Calculations on orthorhombic MoReO6 (space group No. 65) (biaxial ε_∥ = +0.75%, (100) plane) with DFT (PBE) (remark: doubtful) yield a N(E) within ~0.4 eV of E_F of 0.225 states/eV per atom. With DFT-LDA, we obtain for trigonal Ag6TeSe5 (space group No. 156) (under uniaxial strain of +1.5% in the [0001] direction, other dimensions fixed) a N(E) within ~0.4 eV of E_F of 0.339 states/eV per atom. Calculations on monoclinic Ni2CdMg3Te6 (space group No. 6) with DFT (PBE) yield a N(E) within ~0.4 eV of E_F of 0.542 states/eV per atom, a DOS spin polarization near E_F of -18.01 % and a maximum local spin moment of 0.702 μB. With WC, we obtain for tetragonal Pt9FeMn2 (space group No. 123) a N(E) within ~0.4 eV of E_F of 0.788 states/eV per atom, a DOS spin polarization near E_F of 4.35 % and a maximum local spin moment of 3.805 μB. With DFT (PBE), we obtain for PdS2 (space group Pa-3) (on the lattice of PdSe2) a N(E) within ~0.4 eV of E_F of 0.629 states/eV per atom. Calculations on TaNbC2 (space group P-6m2) (P-6m2 order with 25% unlike pairs) with DFT-LDA yield a N(E) within ~0.4 eV of E_F of 0.761 states/eV per atom. Calculations on cubic tellurium (space group No. 221) with PBE+D3(BJ) yield a N(E) within ~0.4 eV of E_F of 0.561 states/eV per atom and a relative energy vs. the P3121 polymorph of 26.44 meV/atom. Calculations on hexagonal ZnAu5Pt6 (space group No. 187) (+1.6% (10-10) biaxial strain, out-of-plane dimension fixed) with PW91 yield a N(E) within ~0.4 eV of E_F of 0.530 states/eV per atom. Calculations on hexagonal AlW3C2 (space group No. 194) with DFT (PBEsol) yield a N(E) within ~0.4 eV of E_F of 0.650 states/eV per atom. With LAK, we obtain for HfV5CN5 (space group P3m1) (-3.6% biaxial strain in the (0001) plane, other dimensions held) a N(E) within ~0.4 eV of E_F of 0.532 states/eV per atom. Calculations on monoclinic NbTi5C3N3 (space group No. 8) ([100] axis strained uniaxially by -2.4%) with BLYP yield a N(E) within ~0.4 eV of E_F of 0.347 states/eV per atom. Calculations on trigonal ordered Sn0.5Ge0.5Se2 (space group No. 164) (sheared by +1.5% between the [0001] and [1-100] axes) with PBE+D3 yield a N(E) within ~0.4 eV of E_F of 0.282 states/eV per atom, an energy difference ΔE with respect to the unstrained lattice of -0.526 meV/atom and a shearing stress of -0.160 GPa. With DFT (PBE), we obtain for rhombohedral Cu5Nb (space group No. 167) a N(E) within ~0.4 eV of E_F of 0.587 states/eV per atom. With DFT-LDA, we obtain for trigonal Mo2HfN3 (space group No. 164) a N(E) within ~0.4 eV of E_F of 0.351 states/eV per atom. Calculations on WMo2N3 (space group P-6m2) with DFT (PBE) yield a N(E) within ~0.4 eV of E_F of 0.454 states/eV per atom. With DFT (PBE), we obtain for monoclinic NiCo3Si8 (space group No. 12) (biaxial ε_∥ = +1.5%, (100) plane) a N(E) within ~0.4 eV of E_F of 0.297 states/eV per atom, an energy difference ΔE with respect to the unstrained lattice of 6.050 meV/atom and an average in-plane normal stress (+ tensile, − compressive) of 4.821 GPa.